DFT results

## the reaction CH3NHCH2* → CH3NHCH* + H* on Ni(111)
RPBE//rev-vdW-DF2 results
remark: not checked against measurements
reaction energy (each species adsorbed separately): 0.01 eV

## the reaction cyclo[C(CH3)(NCH3)N(CH3)Si]* → SiC(CH3)(NCH3)2* on Ru(10-11)
RPBE//rev-vdW-DF2 results
remark: not checked against measurements; a pose with a barely broken bond is lower
reaction energy (each species adsorbed separately): 0.93 eV

## α-cristobalite SiO2(101) with 4.9 single silanols per nm², reaction O-AlMe2* → O-Al(CH2)* + CH4 (hydrogen transfer between ligands; following O-H* + AlMe3 → O-AlMe2* + CH4; the grafted Al is bonded to one O and one OH of the surface), 1.63 nm² cell
r²SCAN+rVV10 results
remark: not checked against measurements; other bonds change too
reaction energy (to the separated products): -0.83 eV
reaction energy (to the adsorbed products, before desorption): -0.97 eV
desorption energy of the gaseous product: 0.14 eV

## reaction Al(C2H5)3* + NiCl2* → Al(C2H5)3Cl* + NiCl* on the Al/Ni-terminated NiAl(110) surface
optB88-vdW//rev-vdW-DF2 results
remark: this method puts whole depositions too far uphill
reaction energy (each species adsorbed separately): 0.18 eV

## reaction Cu(acac)2* + O* → Cu(acac)* + CH3C(O)2CHC(CH3)O* on Cu(111), acac: acetylacetonate
optB88-vdW//rev-vdW-DF2 results
remark: this method puts whole depositions too far uphill
reaction energy (each species adsorbed separately): 0.35 eV

## reaction MoCp2Cl2* + H* → MoCp2Cl* + HCl* on Mo(110)
r²SCAN+rVV10//rev-vdW-DF2 results
remark: this method puts whole depositions too far uphill
reaction energy (each species adsorbed separately): -0.78 eV

## amorphous Al2O3 surface bearing 7.2 OH groups per nm², reaction O-H* + Mo(MeCp)(CO)2(NO) → O-Mo(CO)2(NO)* + MeCpH (Mo(MeCp)(CO)2(NO) = dicarbonyl(methylcyclopentadienyl)(nitrosyl)molybdenum) at a full inhibitor layer of (dimethylamino)trimethylsilane (bound by SiMe3(NMe2) + H* → SiC3H9* + C2H7N; 2.7 per nm²), cell footprint 1.11 nm²
r²SCAN+rVV10 results
remark: not checked against measurements; one patch of a glass that a learned potential made; the slab has a lower form
reaction energy (from the separated reactants to the adsorbed products): 1.68 eV
reaction energy (from the separated reactants to the separated products): 1.14 eV

## otherwise clean Si0.5Ge0.5(001)-2×1 with its in-plane lattice constant fixed to that of Si (strain −2.0%), reaction Cl* + H* → HCl(g) (recombinative desorption) at neighbouring atoms of two dimers in one row (Si-Cl and Si-H), cell cross-section 2.36 nm² parallel to the surface
HSE06-D3(BJ)//r²SCAN+rVV10 results
remark: not checked against measurements; one random arrangement of the alloy
reaction energy (to the separated products): 2.56 eV
reaction energy (to the adsorbed products, before desorption): 2.12 eV
desorption energy of the gaseous product: 0.44 eV